{"compound": "c-silicon", "system": "pair made of interstitial Fe and Ga on a lattice site, charge +1, spin 2, about Cs symmetry, nucleus: Si with 4 Si at 2.35 to 2.42 Å and 1 Fe at 2.46 Å, 2.46 Å from the atom with the most spin, mean of 2 alike", "method": "r²SCAN on HSE06 geometries", "spin-up minus spin-down electron count in the atom's Voronoi cell [electrons]": 0.058}
{"compound": "4H-silicon carbide", "system": "Si-site Mn, 4H polytype, charge 0, spin 3/2, on the hexagonal site of Si, about C3v symmetry, nucleus: C with 3 Si at 1.87 to 1.89 Å and 1 Mn at 1.97 Å, 1.97 Å from the atom with the most spin, mean of 3 alike", "method": "r²SCAN on HSE06 geometries", "remark": "may be spin-contaminated", "spin-up minus spin-down electron count in the atom's Voronoi cell [electrons]": -0.096}
{"compound": "beta-Si3N4", "space_group": "P63/m", "system": "interstitial Ta, charge -2, spin 1/2, about C1 symmetry, nucleus: Si with 4 N at 1.83 to 1.93 Å, 2.85 Å from the atom with the most spin", "method": "r²SCAN on HSE06 geometries", "remark": "a lower, rearranged state exists", "spin-up minus spin-down electron count in the atom's Voronoi cell [electrons]": 0.012}
{"compound": "m-hafnium oxide", "system": "interstitial Mo, charge -1, spin 1/2, about C1 symmetry, nucleus: Hf with 7 O at 2.04 to 2.25 Å, 5.28 Å from the atom with the most spin", "method": "PBEsol on HSE06 geometries", "spin-up minus spin-down electron count in the atom's Voronoi cell [electrons]": 0.009}